At the r2SCAN meta-GGA level, Pd₇Au₃Zn₂ (#69) shows a colour CIELAB (L*) of 81, a colour CIELAB (a*) of 1, a colour CIELAB (b*) of 5 and a colour CIELAB (C*) of 5.
At the r2SCAN meta-GGA level, Ti₃GaN (#221) shows a colour CIELAB (L*) of 78, a colour CIELAB (a*) of -4, a colour CIELAB (b*) of -4 and a colour CIELAB (C*) of 6.
According to r2SCAN meta-GGA, CoRh3 (Pm-3m) has a colour CIELAB (L*) of 89, a colour CIELAB (a*) of 1, a colour CIELAB (b*) of 1 and a colour CIELAB (C*) of 1.
According to r2SCAN meta-GGA, Hf₅PdSb₃ (#193) has a colour CIELAB (L*) of 78, a colour CIELAB (a*) of -1, a colour CIELAB (b*) of 7 and a colour CIELAB (C*) of 7.
According to r2SCAN meta-GGA, YRh₂B (#180) has a colour CIELAB (L*) of 77, a colour CIELAB (a*) of 3, a colour CIELAB (b*) of 5 and a colour CIELAB (C*) of 5.
At the r2SCAN meta-GGA level, La6MgAl5 (Cmmm) shows a colour CIELAB (L*) of 81, a colour CIELAB (a*) of 1, a colour CIELAB (b*) of -8 and a colour CIELAB (C*) of 8.
According to r2SCAN meta-GGA, Co₂ZnGa (#123) has a colour CIELAB (L*) of 77, a colour CIELAB (a*) of -2, a colour CIELAB (b*) of 4 and a colour CIELAB (C*) of 4.
According to r²SCAN+rVV10, BaSrNiZn (#160) has a colour CIELAB (L*) of 80, a colour CIELAB (a*) of 3, a colour CIELAB (b*) of 4 and a colour CIELAB (C*) of 5.
At the r2SCAN meta-GGA level, Y₄Ir₂Zn (#166) shows a colour CIELAB (L*) of 70, a colour CIELAB (a*) of 4, a colour CIELAB (b*) of 5 and a colour CIELAB (C*) of 6.
At the r²SCAN+rVV10 level, C18H16BrS8 (P-1) shows a colour CIELAB (L*) of 47, a colour CIELAB (a*) of -1, a colour CIELAB (b*) of -2 and a colour CIELAB (C*) of 3.
According to r2SCAN meta-GGA, La₂NiAuZn (#11) has a colour CIELAB (L*) of 80, a colour CIELAB (a*) of -2, a colour CIELAB (b*) of 5 and a colour CIELAB (C*) of 5.
According to r2SCAN meta-GGA, TaRh₃Zn₂ (#65) has a colour CIELAB (L*) of 75, a colour CIELAB (a*) of 1, a colour CIELAB (b*) of -2 and a colour CIELAB (C*) of 2.